Computed values

formula  symmetry  functional  DOS(E_F) [per eV per atom]
Y8Si3Te3S  R-3m  r2SCAN+rVV10  0.38